DFT results

an isolated pair of neutral Mo and Tl atoms, lowest electronic state found, classical scattering by the repulsive part of the potential, Tl striking Mo at rest, by laboratory energy; scalar-relativistic r²SCAN (remark: not checked against measurements); nuclear stopping cross-section ε$_n$ at an incident energy of 313 eV: 771 eV Å²; nuclear stopping cross-section ε$_n$ at an incident energy of 939 eV: 1470 eV Å²; nuclear stopping cross-section ε$_n$ at an incident energy of 3130 eV: 2820 eV Å²; nuclear stopping cross-section ε$_n$ at an incident energy of 9390 eV: 4730 eV Å²
gaseous MgI2, name: magnesium diiodide; ωB97M-V//ωB97X-D3(BJ) (remark: not checked against measurements); ionization energy (adiabatic): 9.60 eV; EA_vert: 0.53 eV; AEA: 1.22 eV; VDE (anion): 1.90 eV
bare (110) face of molybdenum, reaction Mo(PhEt)2 → C16H19Mo* + H* (by C-H scission; Mo(PhEt)2 = bis(ethylbenzene)molybdenum) at a full inhibitor layer of trimethoxy(propyl)silane (bound by Si(nPr)(OMe)3 → SiC5H13O2* + CH2O* + ½ H2; 2.0 per nm²), 1.54 nm² cell, gas at 10 Pa; transition-state theory on optB88-vdW//r²SCAN+rVV10 (remark: not checked against measurements; an unconfirmed saddle; with estimated vibrations); Arrhenius activation energy of the reaction from the adsorbed state at 250 °C: 1.19 eV; log10(k/s⁻¹) from the adsorbed state at 250 °C: 1.0; log10 k$_r$ (reverse reaction, k$_r$ in s⁻¹) at 250 °C: 2.5; log10 of the reactive sticking probability at 250 °C: -8.0
CH$_3$CH$_2$CH$_2$CH* → CH$_3$CH$_2$CH$_2$C* + H* on Co/Si-terminated CoSi(100); r²SCAN+rVV10//rev-vdW-DF2 (remark: the same calculation in rev-vdW-DF2 missed its lab check; the slab's lower magnetic state isn't used); forward activation barrier from the adsorbed reactant: 0.76 eV
Si(111), with one CH3 on each top Si atom, band of the rock of CH3 bonded to Si (18 modes per cell), 1.2 nm² cell; rev-vdW-DF2; intensity-weighted band center in the harmonic approximation: 742 cm^-1
rutile TiO2 with 1 Hf for Ti in 8 formula units, (110) film clamped to the lattice of IrO2, space group Imm2, the ideal rutile cell's axes a ≤ b, single domain at 0 K and fixed strain; DFT-PBEsol (remark: the same calculation in r2SCAN+rVV10 missed its lab check; functionals give different space groups; for one orientation of the dopants; the cell is polar, so this may be a frozen ferroelectric's response; undoped rutile TiO2 comes out much too soft); lowest eigenvalue of ε(0): 78.5; middle eigenvalue of ε$_{static}$: 195; largest principal static dielectric constant: 310
parallel bilayer of Bi2Se3 on InSe in AbbA BcAbC stacking, sites lettered from the bottom, anions in capitals, strained to a common lattice; DFT (LDA) (remark: not checked against measurements); calculated band-gap energy: 0.66 eV
ZrN (space group Fm-3m), interstitial H, most stable site, H next to 4 Zr and 4 N; DFT (r2SCAN); H Bader charge: -0.51 e; H Bader volume: 3.6 Å^3
gas-phase fragmentation [AlOCl$_2$]⁺ (rearranged structure) → Cl⁺ + AlOCl; ωB97M-V//ωB97X-D3(BJ) (remark: not checked against measurements); dissociation energy (T = 0 K): 6.08 eV
InGaZnO$_4$ (space group P2/m), vacancy-H pair ($\mathrm{V_{Zn}}$–$\mathrm{H_{i}}$), Ga and Zn ordered in rows, charge -1, Cs symmetry, local vibrational mode: the 2nd highest of 3, a bend or wag of H across its bond to O; RPBE at r²SCAN's lattice; mode frequency (harmonic): 781 cm^-1
bare (0001) face of ruthenium, reaction Hf(NMe2)4 → Hf(NMe2)3* + NMe2* (Hf(NMe2)4 = tetrakis(dimethylamido)hafnium) at a full inhibitor layer of C6H6 (bound by C6H6 → C6H6*; 2.5 per nm²), 1.57 nm² cell; r²SCAN+rVV10 (remark: not checked against measurements; from a constrained structure, not a true saddle; includes a rearrangement of the surface; the inhibitors move aside, over an unknown barrier); saddle-point energy relative to the isolated reactants: 0.92 eV; activation energy from the adsorbed state: 1.77 eV; change in transition-state energy on inhibition, inhibited minus uninhibited, most favourable site on each surface: 4.11 eV
chlorine substituting for oxygen in amorphous indium gallium zinc oxide (In:Ga:Zn = 1:1:4), mean over sites, Fermi level at the conduction band minimum, against ½Cl2 and ½O2; DFT (r2SCAN) (remark: a learned potential made the glass; not checked against measurements); E$_{form}$, charge state +1: 1.14 eV
gas-phase reaction AlH3(N(CH3)3) → AlH3 + N(CH3)3; optB88-vdW//PBE0-D3(BJ) (remark: the same calculation in ωB97M-V missed its lab check); ΔH_298K of reaction: 127.6 kJ/mol
a-In–Ga–Zn–O with cation ratio In:Ga:Zn = 5:1:6, O atom (bonded to 2 In, 1 Ga and 1 Zn; 3.26 Å from the defect) at an O vacancy (charge 0; the missing O was bonded to 2 In and 1 Ga; nearest metals Ga at 1.5 Å, In at 1.8 Å, Zn at 3.2 Å, In at 3.3 Å and Zn at 3.4 Å); DFT (r2SCAN) (remark: such values missed their lab check; a learned potential made the glass; includes a lasting rearrangement of the glass); NQCC C_Q for ¹⁷O: 3.80 MHz; EFG asymmetry parameter η: 0.58
HfO$_2$, tetragonal, S.G. P42/nmc, 12.5% of cation sites occupied by Ce, stress-free, one quasi-random Hf28Ce4O64 cell; DFT-PBEsol (remark: not checked against measurements; the tetragonal cell is distorted, and is tetragonal only on average); calculated band-gap energy (counting any defect levels): 2.01 eV
α-cristobalite SiO2(101) with 2.4 OSiMe3 and 2.4 OH per nm², surface O atom (bonded to H and Si, and to Ga of the adsorbate; 3.4 Å below the adsorbate-free surface's top heavy atom) beside intact adsorbed GaMe3, coverage 0.61 per nm²; r²SCAN ΔSCF on r²SCAN+rVV10 geometries (remark: its lab check passed, but had no case like this; one of several forms of this termination); BE(O 1s) relative to E$_{vac}$ of the surface prior to adsorption (single-line experimental calibration): 538.31 eV; oxygen 1s core-electron binding energy shift (ΔCEBE) from the same level in the substrate: 1.05 eV; initial-state contribution to the O 1s core-level shift relative to the substrate peak: 0.92 eV; final-state term of ΔE$_B$(O 1s) relative to the substrate peak: 0.13 eV
gaseous Si(O)H(OH)⁻, doublet, anion of: hydrido(hydroxo)oxosilicon; ωB97X-D3(BJ); shortest distance from the central silicon atom to a ligand oxygen atom: 1.564 Å; longest Si–O distance from the central atom to a ligand: 1.713 Å; central atom–ligand distance d(Si–H): 1.534 Å; minimum bond angle θ(H–Si–O): 101 °; largest ∠H–Si–O: 117 °; oxygen–silicon–oxygen angle: 114 °
β-Ga2O3 (space group C2/m), Te on O's site, on the O site with 3 Ga neighbours at a mean 1.91 Å, net spin 1 μB at charge +5 and 0 μB at charge +4; DD-r²SCAN (remark: it has rearranged away from the named sites; one charge is never the lowest (negative U); the same atoms are lower as another defect; an unsure charge correction); offset ΔQ of the potential energy curve minima for charge states +5 and +4: 4.97 amu^½ Å; largest atomic displacement between the +5 and +4 charge states: 0.39 Å
Si dangling bond (backed by two N and one O) with added OH near the interface of Si4O5N2 on Si(001), 1.9 Å into the amorphous Si4O5N2 from interface 1; hybrid DFT (HSE06) (remark: one site in one model; the site was built around H, so may be tight; a lower structure may be missing; not checked against measurements); binding energy (positive if bound) relative to a free OH radical, charge 0 before and after: 5.58 eV; binding energy (positive if bound) relative to a free OH radical (Fermi level at the VBM of Si): 4.45 eV; binding energy (positive if bound) relative to a free OH radical (Fermi level at mid-gap of Si): 5.01 eV; binding energy (positive if bound) relative to a free OH radical (Fermi level at the CBM of Si): 5.58 eV
BN (space group F-43m), P on B's site; DD-RSH-CAM (remark: a charge may not be stable); zero-phonon energy for hole capture at a centre of charge +1: 4.82 eV; structural relaxation energy after a defect of charge +1 captures a hole: 1.50 eV; mean phonon energy of the q → q + 1 hole-capture transition with q = +1: 103 meV; lower bound on the Huang–Rhys factor S for hole capture in charge state +1: 14.5; crossing-point barrier for nonradiative multiphonon hole capture by the center in charge state +1: 1.85 eV; PL peak position for radiative hole capture by the +1 charge state: 3.32 eV
Cu (space group Fm-3m), adsorbed atomic H on the (111) surface, unreconstructed, with the B step (close-packed, with a triangular microfacet), on the vicinal (332) surface with terraces 11.7 Å wide, one H per 7.6 Å of step, with H at the step, bonded to 2 Cu of the step's edge and 1 Cu of the step's foot; DFT-PBEsol; Δz above the unrelaxed step-edge atoms: -0.25 Å; lateral position relative to the bulk-terminated step edge (lower-terrace side positive): 1.04 Å; nearest H–Cu separation: 1.70 Å
reaction Ir(EtCp)(chd)(g) + 13 HCOOH(g) → Ir(s) + 26 CO(g) + 43/2 H2(g), chd: 1,3-cyclohexadiene; ωB97M(2) with measured sublimation enthalpies (remark: the same calculation in ωB97M-V missed its lab check); reaction enthalpy at 298 K: 20.38 eV
ordered In$_{0.75}$Al$_{0.25}$As (space group P$\bar{4}$3m), substitutional C impurity at the In site, an ordered alloy; hybrid DFT (HSE06) (remark: this method missed its lab check); maximum stable charge state, q$_{max}$: 1 e; lowest charge state that is stable: 0.00 e
Ni(acac)2 adsorbed on Ni/Si-terminated NiSi(111) precovered with 2.6 H per nm², 1.54 nm² cell, acac: acetylacetonate; rev-vdW-DF2; q$_{Bader}$(ads): -1.88 e; ΔΦ$_{ads}$: -0.75 eV; ω$_{max}$ of the adsorbate (harmonic): 3103 cm^-1